Simulation summary

[HISS] BaSr₈Ca₄, (100)-oriented film, around 7 Å in thickness, indices relative to the ordered structure's axes, outermost Ca exchanged for Na (remark: doubtful): near-Fermi-level density of states (DOS, window half-width ≈ 0.2 eV) = 0.903 states/eV per atom